When a F interstitial defect (F_i) in 3C-silicon carbide (q = -1) is calculated with HSE06 hybrid DFT, the on-site force constant of F (in any direction) is 14.8 eV/Å².